Calculated properties

Within transition-state theory on r2SCAN+rVV10, isopropoxodimethylaluminium adsorbed on a full inhibitor layer of acetylacetone (enol) (bound by Hacac → C5H7O2* + ½ H2; 2.7 per nm²) on Cu(111) (clean surface) (1.48 nm² cell) (remark: not checked against measurements; the inhibitors move aside, over an unknown barrier; with estimated vibrations) is found to have a log10 of the molecular desorption rate constant in s⁻¹ at 150 °C of 3.8, a log10 of the molecular desorption rate constant in s⁻¹ at 250 °C of 6.7 and a log10 of the molecular desorption rate constant in s⁻¹ at 350 °C of 8.6.